Simulation summary

rhodium zinc boride Rh5ZnB2 in No. 71 / r²SCAN / mean Bader basin volume V_Bader of Rh 14.6 Å3 / mean Bader basin volume V_Bader of Zn 11.8 Å3 / mean Bader basin volume V_Bader of B 6.2 Å3
Ba2Nb5O9 in P4/mmm / r²SCAN / density of states at the Fermi energy 0.14 per eV per atom
intermetallic Sc3Mg2Ru in No. 123 / r²SCAN / shear modulus 39.9 GPa / Young's modulus of elasticity 99.5 GPa / Poisson's ratio 0.25 / theoretical density 3.71 g cm⁻³ / bulk modulus of elasticity 61.7 GPa / universal anisotropic index 1.6
HgCsAsSe3 in No. 14 / r2SCAN+rVV10 / electron mass 9° off the ab-plane normal 0.39 m0 / conduction-band effective mass at 9° from the a axis 0.95 m0 / electron m* (∥ b) 15 m0
yttrium copper aluminum germanide Y2Cu4AlGe3 in No. 115 / r²SCAN / ΔEf -0.55 eV per atom
quadruple perovskite Fe4Cu3CeO12 in No. 204 / HSE06 / largest sphere-integrated Fe moment magnitude 3.95 Bohr magnetons / largest sphere-integrated Cu moment magnitude 0.42 Bohr magnetons
barium cadmium chloride Ba2CdCl6 in No. 14 / r2SCAN with spin–orbit coupling / r2SCAN-calculated gap including spin-orbit effects 4.93 eV
intermetallic Sc3Ir2Zn in No. 123 / r²SCAN / position of the reflectivity dip 390 nm / reflectance at the dip 33 %